DFT results

When a surface Zn atom (bonded to 3 O, and to 2 O of the adsorbate; level with the adsorbate-free surface's top heavy atom) beside reacted acetylacetone (enol) (split into C5H7O2 (on Zn) and H (on O)) on bare wurtzite ZnO(10-10) (coverage 0.75 per nm²) is calculated with HSE06 ΔSCF on r2SCAN+rVV10 geometries (remark: its calibration, in a metal, may not carry over; other products may be lower), the core-level Zn 2p3/2 binding energy (from the vacuum level of the adsorbate-free surface, calibrated to one measured line) is 1026.54 eV.